Simulation summary

crystal  symmetry  theory  remark  result
lithium magnesium arsenide (Li2MgAs2)  P4/mbm  r²SCAN+rVV10  the crystal is unstable  energy liberated on incorporation of O2 10.84 eV per molecule
BeSiO3  C2/m  r²SCAN  -  formation energy from the elements -2.86 eV per atom
Ti5Ge  P-1  r²SCAN  -  cell volume per atom 16.9 A^3/atom
Ti3SiO6  P-1  r²SCAN+U  -  volumetric mass density 3.83 g/cm³; E_compound − E_competing phases 60 meV/atom